Computed values

When Li3SbS4 (I-42m, #121) is calculated with SevenNet-l3i5 (machine-learned potential), the formation energy is -0.85 eV/atom.
When InGa3P3As (R3m, #160) is calculated with PET-OMAD-S (machine-learned potential), the formation energy is -0.31 eV/atom.
We ran optB88-vdW on Hf2GaC (P6_3/mmc, #194) and found that its formation energy is -0.84 eV/atom.
We ran r2SCAN+D4 on Na2LiInBr2Cl4 (P1, #1) (remark: doubtful: it includes the strain energy of another functional's geometry) and found that its formation energy is -1.78 eV/atom.
We ran DFT (PBEsol) on FrPtH (Cmcm, #63) and found that its formation energy is -0.21 eV/atom.
When Cu2InGa (P4/mmm, #123) is calculated with DFT (PBEsol), the formation energy is 0.06 eV/atom.
We ran r2SCAN meta-GGA on Ca2AuPd (P4/mmm, #123) and found that its formation energy is -0.75 eV/atom.
When ZnScGaSe2STe (P1, #1) is calculated with MS1, the formation energy is -0.88 eV/atom.
We ran r2SCAN+D3(BJ)-ATM on ScTaO4 (I-4m2, #119) and found that its formation energy is -3.47 eV/atom.
When BaAg2SiSe3S (Cm, #8) is calculated with HSE06 hybrid DFT, the formation energy is -0.95 eV/atom.
We ran HSE06 hybrid DFT on Mg2Cd2S3Se (P3m1, #156) and found that its formation energy is -1.15 eV/atom.
When ZrPt5As (P4/mmm, #123) is calculated with HSE06 hybrid DFT (remark: doubtful: it includes the strain energy of another functional's geometry), the formation energy is -0.88 eV/atom.
We ran HSE06 hybrid DFT on TaIr2 (Cmcm, #63) (remark: doubtful: it includes the strain energy of another functional's geometry) and found that its formation energy is -0.62 eV/atom.
We ran DFT-LDA on TaPdTe3S (P3m1) (remark: doubtful: it includes the strain energy of another functional's geometry) and found that its formation energy is -0.25 eV/atom.
We ran DFT-LDA on Ta3TeS (Cmcm) (remark: doubtful: it includes the strain energy of another functional's geometry) and found that its formation energy is -0.53 eV/atom.
We ran HSE06 hybrid DFT on SnGeSi3 (R3m, #160) and found that its formation energy is 0.11 eV/atom.
We ran r2SCAN meta-GGA on ScAlN2 (Pmmn, #59) and found that its formation energy is -1.72 eV/atom.
When HfCrSi2C4 (P3m1, #156) is calculated with MS-PBEl, the formation energy is 0.06 eV/atom.
When Ag4In (I4/m) is calculated with HSE06 hybrid DFT, the formation energy is -0.06 eV/atom.
When Ga5Al2NAs6 (R3m, #160) is calculated with PET-OMAD-S+D3(BJ) (machine-learned potential), the formation energy is -0.20 eV/atom.
We ran DFT-LDA on WPtNi (P4/nmm, #129) (remark: doubtful: it includes the strain energy of another functional's geometry) and found that its formation energy is -0.08 eV/atom.
When BaSrCa2Au4Ag4 (C2/m) is calculated with r2SCAN meta-GGA, the formation energy is -0.56 eV/atom.
We ran HSE06 hybrid DFT on BaZn3Ga (I4mm, #107) (remark: doubtful: it includes the strain energy of another functional's geometry) and found that its formation energy is -0.25 eV/atom.
When LiTiNO (P-6m2, #187) is calculated with r2SCAN meta-GGA, the formation energy is -2.19 eV/atom.